Computed values

We ran rev-vdW-DF2 on the reaction Al(CH3)3* + RhCl(CO)2* → Al(CH3)3Cl* + Rh(CO)2* on Rh(100) (remark: DFT didn't follow the whole path) and found that its Rh-Cl bond length in the transition state (breaking bond) is 2.59 Å, its Al-Cl separation at the saddle point for the nascent bond is 3.67 Å, its ν_imag of the transition state (magnitude, slab frozen) is 49 cm-1, its net adsorbate charge at the transition state from Bader analysis is 0.30 e and its zero-point vibrational energy correction to the forward reaction barrier is 0.01 eV.